crystal, symmetry, method, highest AO figure of merit for longitudinal acoustic waves [10⁻¹⁵ s³/kg], maximum Brillouin figure of merit n⁷p²/(ρv) [10⁻⁹ m² s/kg], pressure derivative of the average refractive index (dn/dP) [10⁻³ per GPa], max. stress optical coefficient (SOC) [per TPa]
Be₂Ge₂Sb₃P, "C2, monoclinic", r2SCAN+rVV10, 52.24, 1364, -16.15, 30.65